Calculated properties

[DFT-r2SCAN] amorphous In-Zn oxide (In:Zn = 5:1), H atom (of a hydroxyl; nearest O at 1.026 and 1.53 Å; its O has Zn at 1.98 Å (which has 4 O), Zn at 2.12 Å (5 O), In at 2.21 Å (6 O)) at interstitial H (charge +1; as a hydroxyl; nearest metals Zn at 2.5 Å, Zn at 2.5 Å, In at 2.7 Å, In at 2.7 Å and In at 2.8 Å) (remark: such values missed their lab check, which had only other elements; a learned potential made the glass): ²H quadrupole coupling constant C_Q = 0.139 MHz, η (EFG) = 0.05
[DFT-r2SCAN] a-Ga-Zn-O (cation ratio Ga:Zn = 5:1), H atom (neighbours Ga at 1.70 Å (which has 4 O), Zn at 1.72 Å (4 O); nearest O at 2.45 and 2.52 Å) at an O vacancy with one H 2.4 Å away (charge -1; as H on metal; the missing O was bonded to 3 Ga; the metals nearest to the vacant site are Ga at 1.5 Å, Ga at 1.7 Å, Ga at 2.1 Å, Ga at 3.1 Å and Zn at 3.4 Å) (remark: such values missed their lab check, which had only other elements; a learned potential made the glass; metals trap two of the electrons; the sign means little, as η is near 1): ²H quadrupole coupling constant C_Q = 0.044 MHz, η (EFG) = 0.91
[HSE06 on r2SCAN geometries] amorphous In-Ga oxide (In:Ga = 2:1), H atom (neighbours In at 1.74 Å (which has 5 O); nearest O at 2.53 and 2.55 Å) at interstitial H (charge -1; as H on metal; nearest metals In at 1.7 Å, In at 2.7 Å, In at 2.9 Å, In at 3.3 Å and In at 3.4 Å) (remark: such values missed their lab check, which had only other elements; a learned potential made the glass; usually not the lowest form at this charge; includes a lasting rearrangement of the glass): ²H quadrupole coupling constant C_Q = 0.061 MHz, η (EFG) = 0.03
[LAK on r2SCAN geometries] a-In-Ga-O (cation ratio In:Ga = 3:1), H atom (of a hydroxyl; nearest O at 0.995 and 1.54 Å; its O has Ga at 1.91 Å (which has 4 O), In at 2.23 Å (6 O)) at interstitial H (charge -1; as a hydroxyl; nearest metals Ga at 2.3 Å, In at 2.7 Å, In at 2.8 Å, In at 2.9 Å and In at 3.1 Å) (remark: such values missed their lab check, which had only other elements; a learned potential made the glass; metals trap two of the electrons, and in HSE06 such forms are almost never as stable as charge +1; includes a lasting rearrangement of the glass): ²H quadrupole coupling constant C_Q = 0.196 MHz, η (EFG) = 0.03